Computed values

r2SCAN on HSE06 geometries predicts that an Ag_Ga center in wurtzite gallium mononitride (charge -1, spin 1/2, about C3v symmetry, nucleus: N with 4 Ga at 1.94 to 1.96 Å, 3.04 Å from the atom with the most spin, mean of 3 alike) has a ¹⁴N nuclear quadrupole coupling constant of 0.09 MHz and an integrated spin magnetization in the atom's Voronoi volume of 0.022 electrons.
r2SCAN on HSE06 geometries predicts that a Na_Al center in wurtzite aluminium nitride [P63mc] (charge +2, spin 1, about C3v symmetry, nucleus: N with 3 Al at 1.89 to 1.92 Å and 1 Na at 2.21 Å, with the most spin, mean of 3 alike) (remark: the ground state is unsure; may be spin-contaminated) has a ¹⁴N nuclear quadrupole coupling constant of 5.34 MHz and an integrated spin magnetization in the atom's Voronoi volume of 0.735 electrons.
PBEsol on HSE06 geometries gives Be on B's site in h-BN [P63/mmc] (at the measured lattice, charge 0, spin 1/2, about C2v symmetry, nucleus: N with 3 B at 1.44 to 1.47 Å, 4.45 Å from the atom with the most spin) (remark: the sign means little, as η is near 1) a ¹⁴N nuclear quadrupole coupling constant of 0.77 MHz.